Calculated properties

## Mg3HfZr2N6 (space group C2/m)
DFT (r2SCAN) results
transverse sound velocity vt of the polycrystalline aggregate: 4.679 km/s
elastic Debye temperature θD: 685.6 K

## tetragonal ScRuCo2C (space group P4/mmm)
OFR2 results
net magnetic moment μ: 0.20 μB per atom

## orthorhombic FeCo5Pt4 (space group Amm2)
PET-OMat-S (machine-learned potential) results
mean atomic volume: 13.2 A^3/atom

## tetragonal MnRh5Cu2 (space group I4/mmm), neutral Rh-on-Mn antisite, periodic cell with 32 atoms
DFT (LDA) results
density of states N(E) averaged over approximately EF ± 0.4 eV: 1.156 states/eV per atom
degree of spin polarisation around EF: 15.17 %
net μ_spin per cell: 6.061 μ_B
maximum local spin moment: 2.572 μ_B

## rhombohedral V3Mo3Sb2 (space group R32), W substituting for Mo, 1-in-12 replacement
DFT (r2SCAN) results
lattice parameter along the a axis: 7.067 Å
unit-cell edge length c: 8.635 Å
avg. dopant–NN distance (14 neighbors): 2.901 Å
relative change in mean atomic volume: 0.047 %

## tetragonal CaCoPdGe2 (space group I-4m2), neutral missing Co atom, periodic cell with 25 atoms
DFT-PBEsol results
average outward displacement of the defect's nearest neighbors: -0.014 Å
maximum atomic displacement in the host lattice: 0.052 Å

## monoclinic VMoPt4Si6 (space group Pm), neutral missing Si atom (site 5 of 6), 24-atom host supercell, chemical potentials taken from the elemental phases
MACE-MPA-0 (machine-learned potential) results
E_f: 2.03 eV

## hexagonal HfN (hafnium nitride) (space group P63/mmc), (10-10) surface plane, 13.5 Å thick film
hybrid DFT (HSE06) results
density of states N(E) averaged over approximately EF ± 0.2 eV: 0.258 states/eV per atom

## tetragonal MgY4Ga3 (space group P4/mmm), neutral missing Ga atom (site 2 of 3), periodic cell with 32 atoms
hybrid DFT (HSE06) results
density of states N(E) averaged over approximately EF ± 0.4 eV: 0.522 states/eV per atom

## trigonal Hf2TiSnS8 (space group P3m1), neutral missing S atom (site 4 of 8), 36-atom host supercell, chemical potentials taken from the elemental phases
r2SCAN+rVV10 results
E_f: 1.87 eV

## hexagonal Hf4GaAlN2 (space group P-6m2), neutral missing Al atom, 32-atom host supercell, chemical potentials taken from the elemental phases
vdW-DF2 results
remark: doubtful: it includes the strain energy of another functional's geometry
E_f: 2.71 eV

## rhombohedral Fe4Ni3 (space group R3m)
DFT-PBEsol results
density of states N(E) averaged over approximately EF ± 0.2 eV: 1.127 states/eV per atom
degree of spin polarisation around EF: -23.61 %
maximum local spin moment: 2.477 μ_B

## Cd2SnSiP4 (space group I-4), (100) surface, 11.5 Å film
hybrid DFT (HSE06) results
mean nearest-neighbor separation: 2.360 Å
z_max − z_min of the slab's atomic positions: 11.46 Å
closest atom–atom distance: 2.233 Å

## Pd5AgZn4 (space group P4/mmm), (110) surface, 8.2 Å film
DFT-PBEsol results
remark: doubtful
density of states N(E) averaged over approximately EF ± 0.2 eV: 0.309 states/eV per atom

## monoclinic SnSi5N8 (space group Pm)
PBEsol+D3(BJ) results
hole effective mass (harmonic mean over directions): 1.614 m0
ΔE_mix vs. P63/m Si3N4 and P63/m Sn3N4: 90.31 meV per atom

## tetragonal MoNi4 (space group I4/m), (101) surface plane, 6.0 Å thick film
r2SCAN+SOC results
vacuum work function: 4.79 eV